Σ41 (910)[001] symmetric tilt grain boundary in bcc Ta / r2SCAN meta-GGA (remark: not checked against measurements) / work of cleaving the perfect crystal on the boundary's planes: 5.50 J/m²
(411) twin boundary in rutile TiO2 / r2SCAN meta-GGA (remark: not checked against measurements) / work of cleaving the perfect crystal on the boundary's planes: 2.17 J/m²
the Σ13 (31-40)[0001] symmetric tilt grain boundary in hcp Hf / r2SCAN meta-GGA (remark: not checked against measurements) / work of cleaving the perfect crystal on the boundary's planes: 4.11 J/m²
Sigma 17 (223)[1-10] symmetrical tilt GB in germanium with the diamond structure / r2SCAN meta-GGA (remark: not checked against measurements) / work of cleaving the perfect crystal on the boundary's planes: 2.34 J/m²